Simulation summary

Calculations on an O atom (bonded to 1 Ga and 2 Zn; 2.95 Å from the defect) at interstitial H (charge -1; as H on metal; nearest metals Zn at 1.6 Å, Zn at 1.7 Å, Zn at 2.9 Å, Zn at 3.1 Å and In at 3.3 Å) in amorphous InGaZnO4 of low density (5.53 g/cm³) with LAK on r²SCAN geometries (remark: such values missed their lab check; a learned potential made the glass; usually not the lowest form at this charge) yield an oxygen-17 quadrupolar coupling C_Q of 5.45 MHz.
Calculations on an O atom (bonded to 3 In; to 4 In without the defect; 2.44 Å from the defect) at an O vacancy holding one H (charge -1; as H on metal; the missing O was bonded to 3 In and 1 Ga; nearest metals Ga at 1.4 Å, In at 2.0 Å, In at 2.5 Å, In at 3.6 Å and Ga at 3.9 Å) in amorphous multicomponent oxide with In, Ga and Zn cations in a mole ratio of 3:1:1 with HSE06 on r²SCAN geometries (remark: such values missed their lab check; a learned potential made the glass; metals trap two of the electrons, and in HSE06 such forms are almost never as stable as charge +1) yield an oxygen-17 quadrupolar coupling C_Q of 2.08 MHz.